First-principles data

At the PBEsol level, a Si₂CGe(100) slab (space group Pmn2₁, no. 31) (8.5 Å film) shows an electron affinity of 4.50 eV. At the r2SCAN level, a sheet of CdSn3O4 (space group Amm2) (2 layers) (remark: doubtful) shows an electron affinity of 4.51 eV. At the HSE06@PBE level, an ordered Hf₀.₅Zr₀.₅O₂(100) slab (space group Pmmn, no. 59) (3.6 Å film) shows an electron affinity of 1.78 eV. According to r2SCAN, a sheet of PbSeO3 has an electron affinity of 1.86 eV. At the HSE03 level, the (100) face of potassium lanthanum titanium oxide KLaTi₂O₆ (space group I-42m, no. 121) (8.2 Å film) shows an electron affinity of 3.34 eV. According to PBE+D3(BJ), a free-standing 2D crystal of alpha-SnO (space group P4/nmm, no. 129) (1 layer) has an electron affinity of 2.39 eV. Measurements on SnO (P4/nmm) find an electron affinity of 3.8 eV (printed film about 4 nm thick, UPS). According to PBE0@PBE, a sheet of PtPdSe2TeS (remark: doubtful) has an electron affinity of 3.57 eV. At the LDA level, a free-standing 2D crystal of titanium sulfide TiS₃ (space group P2₁/m, no. 11) (3 layers) shows an electron affinity of 5.36 eV.